Task: estimate the r2SCAN+rVV10 result for the etch step (*Ge)(*Si)(*SiF)SiF + F(g) → (*Ge)(*SiF)SiF2 + *Si• (F• breaking the Si-Si back bond; Ge in place of one of the site's Si neighbours) on fluorine-passivated Si(100)-2×1 surface with one fluorine atom on each dimer atom (1.18 nm² supercell) (remark: not checked against measurements).
Answer: reaction energy (from the separated reactants to the product) -3.74 eV

Q: What does HISS give for chlorine substituting for oxygen in amorphous indium gallium zinc oxide (In:Ga:Zn = 2:3:1) (O site whose first coordination shell was Ga, Ga, Zn and In at 1.88, 2.02, 2.12 and 2.22 Å, respectively) (remark: a learned potential made the glass; not checked against measurements; one site in one model; includes a lasting rearrangement of the glass)?
A: The reaction energy of filling the O vacancy (negative if favourable) (from ½Cl2, charge 0 when empty and +1 when filled, Fermi level at the conduction band minimum) is -2.05 eV and the reaction energy of filling the O vacancy (negative if favourable) (from ½Cl2, charge +2 when empty and +1 when filled, Fermi level at the conduction band minimum) is -2.07 eV.

Q: What does LAK on r2SCAN geometries give for an O atom (neighbours Ga at 1.83 Å (which has 5 O), Ga at 1.92 Å (5 O), Ga at 1.93 Å (5 O); 2.35 Å from the defect) at interstitial H (charge -1; as H on metal; nearest metals Ga at 1.6 Å, Ga at 2.0 Å, Ga at 2.7 Å, Ga at 2.9 Å and Ga at 2.9 Å) in a-Ga2O3 (remark: such values missed their lab check; a learned potential made the glass; usually not the lowest form at this charge)?
A: The quadrupole coupling C_Q of ¹⁷O is 5.08 MHz and the field-gradient asymmetry η is 0.14.

Q: What does r2SCAN+rVV10 give for the etch reaction PdCl2(s) + 2 HI(g) → PdI2(g) + 2 HCl(g) of PdCl2 (bulk) [Pnnm] (remark: another spin state is close in energy)?
A: The overall reaction energy per atom removed is 1.71 eV.